| compound | space group | case | method | result |
|---|---|---|---|---|
| CS2Ti2 | I4/mmm | shear strain of +1.12% between the [110] and [001] directions | rVV10 | average DOS within approximately ±0.2 eV of the Fermi level 0.355 states/eV per atom; energy relative to the unstrained structure 0.087 meV per atom; shearing stress (τ) 0.138 GPa |
| Al4NiPt3 | R3 | -0.5% (0001) biaxial strain | r²SCAN | average DOS within approximately ±0.2 eV of the Fermi level 0.177 states/eV per atom; energy relative to the unstrained structure 0.717 meV per atom; average in-plane stress (tensile positive) -1.699 GPa |
| HfS4Sn | P-4m2 | at a pressure of 1.5 GPa | GGA-PBEsol | average DOS within approximately ±0.2 eV of the Fermi level 0.105 states/eV per atom |
| Ge5Sn3 | P3m1 | - | GGA-PBEsol | average DOS within approximately ±0.2 eV of the Fermi level 0.159 states/eV per atom |
| CrN2Zr | P-6m2 | - | r²SCAN+rVV10 | average DOS within approximately ±0.2 eV of the Fermi level 0.342 states/eV per atom; spin polarization near E_F 43.72 %; maximum site-projected spin moment 2.842 μB |
| Ni2GeSi | Pmn21 | - | GGA-PBE | average DOS within approximately ±0.2 eV of the Fermi level 0.313 states/eV per atom |
| Fe2CoNiB4 | Pm | - | PW91 | average DOS within approximately ±0.2 eV of the Fermi level 0.525 states/eV per atom |
| NiRuSi4 | R-3m | - | r²SCAN | average DOS within approximately ±0.2 eV of the Fermi level 0.327 states/eV per atom |
| Ir2Pd2GeSi | P3m1 | on the lattice of Ir2Ni2GeSi | GGA-PBE | average DOS within approximately ±0.2 eV of the Fermi level 0.454 states/eV per atom |
| CsCl-type RuTi | - | uniaxially strained by +2.4% along [110], zero transverse strain | PW91 | average DOS within approximately ±0.2 eV of the Fermi level 0.266 states/eV per atom; average v_F 6.765 10⁵ m/s; energy relative to the unstrained structure 7.201 meV per atom; uniaxial stress (tension positive) 7.734 GPa |
| Be3Bi2GaP | P-6m2 | - | GGA-PBEsol | average DOS within approximately ±0.2 eV of the Fermi level 0.262 states/eV per atom |
| Si4Ta3W | Pmm2 | - | GGA-PBE | average DOS within approximately ±0.2 eV of the Fermi level 0.451 states/eV per atom |